formula; symmetry; theory; result
CaIrGaAl; No. 12; r²SCAN; "interband ε2 (0.5 eV) 56; interband ε2 (0.75 eV) 32; interband ε2 (1 eV) 26; interband ε2 (1.25 eV) 23; interband ε2 (1.5 eV) 20; interband ε2 (2 eV) 10"
MnIrZn2; I4/mmm; r²SCAN; volume 13.8 Å³/atom
Ca₂MgZn₄Ga₃; No. 115; r²SCAN; "permittivity at 633 nm (ε1) 1.4; permittivity at 633 nm (ε2) 13"
Ni4ZnAl3; P4/mmm; r²SCAN; volume 11.7 Å³/atom